formula, space group, case, functional, remark, result
amorphous SiO2 slab terminated with 2.1 O-Si(CH3)3 and 2.1 OH per nm² of surface, -, "band of the antisymmetric Si-O stretch of OH bonded to Si (mixed with the motion of the slab's own bonds; one mode per cell), 1.5 nm² cell", r2SCAN+rVV10, "such values missed their lab check in r2SCAN+rVV10; one small patch, and a learned potential made the glass", harmonic wavenumber 1054 cm^-1; harmonic wavenumber with deuterium substituted for hydrogen 1019 cm^-1
the gas-phase abstraction Al(CH3)2Cl + H → Al(CH3)2 + HCl, -, -, ωB97M-V//ωB97X-D3(BJ), -, ΔH of reaction at 298 K 92.5 kJ/mol; Gibbs free energy of reaction at 100 °C and 1 bar 79.7 kJ/mol; Gibbs free energy of reaction at 200 °C and 1 bar 76.4 kJ/mol; Gibbs free energy of reaction at 300 °C and 1 bar 73.3 kJ/mol; Gibbs free energy of reaction at 400 °C and 1 bar 70.4 kJ/mol
zircon-type hafnium silicate, -, "vacancy on the Si sublattice, net spin 1 μB at charge -1 and 2 μB at charge -2, in a metastable form at charge -2", HSE06, one charge is never the lowest (negative U), configuration coordinate displacement ΔQ for the -1/-2 transition 3.68 amu^½ Å; largest atomic displacement between the -1 and -2 charge states 0.17 Å
amorphous In-Zn oxide (In:Zn = 5:1), -, "In atom (neighbours O at 2.10, 2.13, 2.25, 2.32 and 2.38 Å; nearest metal In at 3.32 Å; 4.0 Å from the defect) at an O vacancy (charge +2; the missing O was bonded to 4 In; nearest metals In at 2.1 Å, In at 2.2 Å, In at 2.3 Å, In at 2.3 Å and In at 3.4 Å)", r2SCAN, "not checked against measurements; a learned potential made the glass; includes a lasting rearrangement of the glass; without the cell's charged background, about 0.2 eV higher per unit of positive charge; with the core hole its sign may differ", "ΔEB(In 1s, initial state) with respect to the pristine-film In average 0.76 eV; initial-state chemical shift of the In 1s XPS binding energy from the same atom's defect-free value 0.93 eV"
gas-phase electron-impact dissociative ionization e + ZnCl(OCH2CF3) → ZnCl⁺ + OCH2CF3 + 2e, -, -, ωB97M-V//ωB97X-D3(BJ), not checked against measurements, thermodynamic threshold (T = 0 K) 12.59 eV
wurtzite aluminum nitride, P6_3mc, "vacancy on the N sublattice complexed with H in an interstitial position, charge -2", r2SCAN, "such values missed their lab check, which had only other elements", "Al 2p BE(defective) − BE(pristine), initial state only, single atom, higher-valued of 2 kinds of site at 3.5 Å from the defect centre -0.80 eV"
gaseous AsH2Cl⁺, -, "doublet, cation of: chloroarsine", ωB97X-D3(BJ), -, Hirshfeld charge on As 0.62 e; charge on each hydrogen atom by Hirshfeld partitioning 0.11 e; Hirshfeld charge on Cl 0.16 e; Hirshfeld Nα − Nβ for the As atom 0.68; Hirshfeld ρs per H atom 0.06; Hirshfeld Nα − Nβ for the Cl atom 0.20
cubic Ir2P (diiridium phosphide), Fm-3m, -, LAK, not checked against measurements; the lattice has imaginary phonons at 295 K in one or more functionals, Sharvin conductance per unit area through the (001) plane 0.795 ×10¹⁵ S/m²; Sharvin conductance per unit area through the (110) plane 0.825 ×10¹⁵ S/m²; Sharvin conductance per unit area through the (111) plane 0.846 ×10¹⁵ S/m²; direction-averaged specific Sharvin conductance 0.820 ×10¹⁵ S/m²